First-principles data

Calculations on a Zr atom occupying an In lattice site in cubic indium aluminum arsenide InAl$_3$As$_4$ [P-43m] (ordered phase of the alloy) with HSE06 hybrid DFT yield a nearest-neighbour Zr–As distance, charge state +1 of 2.59 angstrom, a zirconium displacement from the lattice site in the +1 charge state of 0.02 angstrom, a nearest-neighbour Zr–As distance, charge state 0 of 2.62 angstrom and a zirconium displacement from the lattice site in the 0 charge state of 0.02 angstrom.
Calculations on a Zr atom occupying an Al lattice site in cubic Al$_4$AsSb$_3$ [P-43m] (ordered phase of the alloy) with r2SCAN+rVV10 yield a nearest-neighbour Zr–As distance, charge state +1 of 2.64 angstrom, a zirconium displacement from the lattice site in the +1 charge state of 0.13 angstrom, a nearest-neighbour Zr–As distance, charge state 0 of 2.64 angstrom and a zirconium displacement from the lattice site in the 0 charge state of 0.19 angstrom.